[DFT (r2SCAN)] Ca₂Sn (P6₃/mmc): atomic volume = 30.0 Å^3/atom
[r²SCAN+rVV10] MgMn₃Te₄ (Pmma): formation enthalpy = -0.66 eV atom⁻¹